DFT results

r2SCAN+D3(BJ) gives a P-for-Se substitution (P_Se) in stannite copper cadmium tin selenide [I-42m] (1 in 16) (remark: doubtful: it includes the strain energy of another functional's geometry) a substitution energy E_sub of 0.98 eV.